SCAN predicts that the In2Ga2AlAs5(010) surface (Cm) (d_slab = 6.2 Å) has an electron affinity χ of 4.70 eV.
PBEsol predicts that Si2CGe (R3m) has a formation enthalpy of 0.34 eV/atom.
LDA gives InAlAsP (Pmn21) an average volume per atom of 23.3 Å^3/atom.
r2SCAN gives Au3Y3Se4S2 (R3) a shear modulus (VRH average) of 14.29 GPa, an E_VRH of 39.10 GPa, a highest Gamma-point phonon wavenumber of the calculated cell of 291.3 cm-1, a mixing energy relative to AuYS2 and AuYSe2 in the P3m1 structure of -34.82 meV atom⁻¹, a Poisson's ratio (Hill) of 0.368 and a polycrystalline longitudinal sound velocity of 3.239 km s⁻¹.
PBE gives Al8Sb3As3Bi2 (Fmm2) a mean nearest-neighbour (NN) distance of arsenic for a coordination number of 4 of 2.539 Å.
PBE gives In3Al2As5 (Imm2) an a-axis lattice constant of 4.241 Å, a b of 21.25 Å, a unit-cell parameter c of 5.987 Å, a ρ of 4.759 g cm⁻³, a mean nearest-neighbour (NN) spacing of 2.549 Å and a mean nearest-neighbour (NN) distance of arsenic for a coordination number of 4 of 2.600 Å.
r2SCAN+rVV10 predicts that the Y2Ni2Ge(100) surface (Immm) (d_slab = 8.2 Å) (remark: doubtful: it includes the strain energy of another functional's geometry) has an E_surf of 1.61 J m-2.
r2SCAN+rVV10 predicts that tin on the indium site (Sn_In) in α′-Ag3In (1 out of 8) (remark: doubtful) has an electronic density of states near the Fermi level (within about 0.4 eV) of 0.304 states/eV per atom.
r2SCAN predicts that a neutral antimony-on-indium antisite defect (Sb_In) in InGa2N2Sb (Cm) (30-atom supercell, referenced to the pure elements) (remark: doubtful: it includes the strain energy of another functional's geometry) has a ΔE_f of 0.68 eV.
HSE06@PBE gives a neutral Si vacancy in GeSiO4 (C2221) (24-atom cell) (remark: doubtful) a calculated largest energy gap near the Fermi level of 2.423 eV.
LDA predicts that a sheet of WMoS2Se2 (Pm) (1 layer) (remark: doubtful) has an orientationally averaged effective hole mass (harmonic average) of 0.586 m₀.
TPSS gives W3Au (Fm-3m) a formation enthalpy of 0.56 eV/atom.
PBE predicts that a neutral missing scandium atom (v_Sc) (site 2 of 2) in Y3Sc2AlN6 (P3m1) (36-atom supercell, referenced to the pure elements) has a ΔE_f of 9.31 eV.
PBEsol gives InGaO3 (Cm) a calculated band gap E_g of 1.40 eV. Measurements on InGaO3 (β-Ga2O3 type, C2/m) find a band gap of 3.3 eV (approximate).
WC predicts that the β-BeO(110) surface (d_slab = 8.2 Å) (remark: doubtful: the cell's symmetry or starting geometry may have kept it from a lower structure) has a calculated lowest direct bandgap of 2.513 eV. When bulk BeO (P63mc) is measured, the band gap is 10.6 eV.
LDA predicts that the Cr2In(101) surface (I4/mmm) (d_slab = 8.6 Å) (remark: doubtful: it includes the strain energy of another functional's geometry) has an E_surf of 1.99 J m-2.
PBEsol predicts that cubic Laves phase CaPd2 has an electronic density of states near the Fermi level (within about 0.4 eV) of 0.509 states/eV per atom.
PBEsol gives the C(001) surface (Ia-3) (hydrogen-terminated film, 4.5 Å thick) an electron affinity χ of 1.11 eV.
PBEsol gives Ni (Fm-3m) a net magnetic moment μ of 0.67 μB per atom. In the lab, it shows a saturation moment per atom of 0.6 μB (bulk value).
r2SCAN gives a 2D sheet of V2ClF2Br3 (remark: doubtful: the cell and its end members may not have kept one structure) an enthalpy of mixing from the two-dimensional end members V2Cl3Br3 and V2F3Br3 of the same structure type of -33.27 meV atom⁻¹.
PBE predicts that aluminum on the silicon site (Al_Si) (next to 3 C) in GeSi3C3Sn (P3m1) (1 out of 12) (remark: doubtful: it includes the strain energy of another functional's geometry) has a ΔE_sub of -1.39 eV.
PBEsol predicts that platinum on the cobalt site (Pt_Co) (6-fold site) in Zr4Co7Si6 (Im-3m) (1 out of 14) has a ΔE_sub of -0.95 eV.
rev-vdW-DF2 gives a 2D sheet of GeSb2Se2Te2 (R3m) (1 monolayer) a mean nearest-neighbour (NN) spacing of 2.895 Å, a geometric thickness (center to center of the outermost atoms) of 10.77 Å and an a-axis lattice constant of 4.123 Å.
MACE-MPA-0 (machine-learned potential) predicts that the PaC2(001) surface (I4/mmm) (d_slab = 9.1 Å) has an E_surf of 1.87 J m-2.
LDA predicts that vanadium on the molybdenum site in MoNbTe4 (P-6m2) (1 out of 4) (remark: doubtful) has an electronic density of states near the Fermi level (within about 0.4 eV) of 0.570 states/eV per atom.
PBE gives Tl3NS3 (R3m) a formation enthalpy of 0.09 eV/atom.
PBE gives the HfSnO4(100) surface (P-421m) (d_slab = 4.8 Å) an E_surf of 1.14 J m-2.
PBE predicts that the (100) surface of In2Ga3As5 (C2) (9.2 Å film) has an E_vac − E_VBM of 4.62 eV.
PBEsol predicts that the Zn5SeTe4(100) surface (I-4) (d_slab = 4.7 Å) has a calculated lowest direct bandgap of 1.992 eV.
PBE+D3(BJ) predicts that CdGeCl6 (R3) (remark: without LO-TO splitting) has a highest-frequency Γ mode without LO–TO splitting of 295 cm-1.
WC predicts that the C49 HfSi2(001) surface (d_slab = 9.1 Å) (remark: doubtful) has an electronic density of states near the Fermi level (within about 0.2 eV) of 0.291 states/eV per atom.
MACE-MPA-0 (machine-learned potential) predicts that the In2AsSb(11-20) surface (R-3m) (d_slab = 8.3 Å) has an E_surf of 0.31 J m-2.